Cs2RbGe2Br7 (space group C2/m), Br vacancy, site 2b at 0 0.5 0 by r2SCAN+rVV10 with HSE06 band edges (remark: further charges may be stable) -> ε(0/+) − Ev 1.04 eV, Ec − ε(0/+) 0.72 eV, ε(-/0) − Ev 1.06 eV, Ec − ε(-/0) 0.70 eV
GaAlO2 (space group R-3m), (01-12) surface, ending in O over GaAl by r2SCAN meta-GGA -> outward relaxation of surface O atoms relative to the slab center 0.06 Å